α-cristobalite SiO2(101) surface with 4.9 single silanol groups per nm², C atom (in a molecule with no bond to the surface; bonded to 2 H, C and P) of intact adsorbed BuPO3H2, coverage = 0.61/nm2 by PBEsol ΔSCF on r2SCAN+rVV10 geometries (remark: not checked against measurements) → core-level C 1s binding-energy shift (relative to C bonded to 2 H, C and P in gaseous BuPO3H2) -0.13 eV